First-principles data

1. amorphous InGaZnO4 of low density (5.53 g/cm³), O atom (of a hydroxyl; neighbours Zn at 2.09 Å (which has 4 O), Ga at 2.11 Å (5 O), In at 2.15 Å (5 O); H at 0.993 Å; 0.99 Å from the defect) at interstitial H (charge +1; as a hydroxyl; nearest metals Zn at 2.5 Å, In at 2.6 Å, Zn at 2.6 Å, Ga at 2.7 Å and Zn at 2.9 Å), 1 eV broadening, energy scale calibrated to ZnO's measured peak: r2SCAN with a full core hole (remark: not checked against measurements; a learned potential made the glass; the structure isn't a minimum in HSE06; includes a lasting rearrangement of the glass) oxygen K-edge photoabsorption cross section at peak 1 of 3 0.75 Mb, O K-edge absorption cross section at the 2nd of 3 peaks 1.41 Mb, O K-edge absorption cross section at the 3rd of 3 peaks 0.62 Mb
2. a-InGaZnO (In:Ga:Zn = 5:1:3), O atom (neighbours Ga at 1.83 Å (which has 4 O), In at 2.03 Å (5 O), In at 2.15 Å (6 O)), sample 3, generated by quenching, no defect introduced, smeared by 1 eV, energy axis anchored to the peak position measured for ZnO: LAK with a full core hole on r2SCAN geometries (remark: not checked against measurements; a learned potential made the glass) oxygen K-edge photoabsorption cross section at peak 1 of 3 0.86 Mb, O K-edge absorption cross section at the 2nd of 3 peaks 0.52 Mb, O K-edge absorption cross section at the 3rd of 3 peaks 0.37 Mb